Simulation summary

[GGA-PBEsol] CaCdTi4O8 [#38]: theoretical bandgap energy = 0.00 eV
[r2SCAN+rVV10] TiZr2S5Se [#8], biaxially strained by -2.25% in the (001) plane: median optical transition energy = 3.078 eV, elastic strain energy = 6.641 meV atom⁻¹, half-trace of the in-plane stress tensor (compression negative) = -2.175 GPa